Computed values

crystal  space group  case  method  remark  result
Na4SeSO8  F222, #22  -  DFT (r2SCAN)  -  volume 13.2 Å³ per atom
As<sub>2</sub>S<sub>3</sub> (arsenious sulfide)  -  atomically thin sheet, +1% in-plane uniaxial strain perpendicular to the shortest lattice vector  PBE+D4  -  electron affinity 3.82 eV
NbWTe4  -  nanosheet, both in-plane lattice constants changed by +1%  PET-OMat-S (machine-learned potential)  -  energy relative to the unstrained cell 1.687 meV/atom; mean in-plane stress, positive in tension 0.707 N/m
HfMoC  P3m1  -  DFT (PBE)  -  density of states within about 0.2 eV of the Fermi level 0.650 states/eV per atom; mean Fermi velocity 2.178 10⁵ m/s
Sr<sub>2</sub>NiBi<sub>2</sub>O<sub>6</sub>  Cmce  -  PBE+U  -  largest spin moment on one atom 1.680 μB
RuNb<sub>3</sub>O<sub>8</sub>  R-3  -  SevenNet-0 (machine-learned potential)  -  elastic constant C44 62.04 GPa; Poisson's ratio (Hill average) 0.367; longitudinal speed of sound in a polycrystal 6.933 km/s; transverse speed of sound in a polycrystal 3.179 km/s; elastic Debye temperature 481.1 K
HfSnPtSe<sub>6</sub>  P3m1  -  SevenNet-0+D3(BJ) (machine-learned potential)  -  formation energy -0.72 eV per atom
BaPbHf<sub>2</sub>O<sub>6</sub>  P4/mmm  under 5 GPa pressure  HSE06@PBE  -  calculated smallest direct gap 5.017 eV
TaNF  P3m1  -  PBE+D3(BJ)  doubtful  volume 13.4 Å³ per atom
PdAg<sub>2</sub>Cu<sub>3</sub>Sn<sub>2</sub>  Pm  -  DFT (PBE)  -  shortest distance from Pd to its first shell of neighbours 2.797 Å; longest distance from Pd to its first shell of neighbours 3.066 Å
Ca2AuN  Fm-3m, No. 225  pressurized to 7.5 GPa  DFT (r2SCAN)  -  hole mass (harmonic mean over directions) 0.241 m_e
In<sub>2</sub>PAs  P3m1  -  GFN1-xTB (tight binding)  -  volume 27.2 Å³ per atom
SnGeSi<sub>4</sub>  Imm2  -  GW (G0W0@PBEsol)  -  calculated smallest direct gap 0.746 eV
TaWS<sub>4</sub>  P-6m2  -2% equibiaxial strain in (0001)  PBE+D3(BJ)  -  lattice constant a 3.163 Å; lattice constant c 12.09 Å; density 7.816 g/cm³; mean distance to the nearest neighbour 2.423 Å; shortest distance from W to its first shell of neighbours 2.408 Å; longest distance from W to its first shell of neighbours 2.408 Å
CsCuI3  P63/mmc  -  MS2  -  density of states within about 0.2 eV of the Fermi level 0.754 states/eV per atom
Sb<sub>2</sub>AlFeO<sub>6</sub>  Pmm2  -  DFT (PBE)  not the ground state  net magnetic moment 0.50 μB per atom